Calculations on Mg substituting for Ti (14-fold site) in Ti3VCo4 (space group P4/mmm) (1 in 12) with PBEsol yield a lattice constant a of 2.922 Å, a lattice constant c of 11.69 Å, a mean distance from the doped site to its 14 nearest neighbours of 2.741 Å and a change in volume per atom of 0.091 %. With r2SCAN, we obtain for Nb substituting for Hf in HfCu2 (space group I4/mmm) (1 in 9) a lattice constant a of 3.238 Å, a lattice constant c of 8.396 Å, a mean distance from the doped site to its 10 nearest neighbours of 2.733 Å and a change in volume per atom of -0.760 %. With r2SCAN, we obtain for Na substituting for Cu in delafossite LaCuO2 (space group R-3m) (1 in 8) a lattice constant a of 3.820 Å, a lattice constant c of 17.20 Å, a mean distance from the doped site to its 2 nearest neighbours of 2.160 Å and a change in volume per atom of 0.152 %. Calculations on hexagonal Mg2Pd3Sn3 (space group P63/mcm) with r2SCAN yield a lattice constant a of 7.938 Å, a lattice constant c of 5.758 Å, a density of 7.653 g/cm³, a mean distance to the nearest neighbour of 2.742 Å and a shortest distance between two atoms of 2.697 Å. Calculations on a N_{O} center (next to 1 P) in tetragonal Y2VPO8 (space group I-4m2) (sublattice concentration 1/24) with r2SCAN yield a lattice constant a of 7.045 Å, a lattice constant c of 6.164 Å, a mean distance from the doped site to its nearest neighbour of 1.635 Å and a change in volume per atom of 0.581 %. Calculations on a Bi_{Mo} center in hexagonal W2MoTe6 (space group P-6m2) (sublattice concentration 1/4) with r2SCAN+rVV10 yield a lattice constant a of 3.577 Å, a lattice constant c of 22.21 Å, a mean distance from the doped site to its 6 nearest neighbours of 3.007 Å and a change in volume per atom of 3.004 %. With r2SCAN, we obtain for hexagonal CrIr2 (space group P-62m) a lattice constant a of 7.161 Å and a lattice constant c of 2.697 Å. With r2SCAN, we obtain for orthorhombic Ti7VSi8 (space group Pmmm) a lattice constant a of 4.147 Å, a lattice constant b of 7.199 Å and a lattice constant c of 7.590 Å.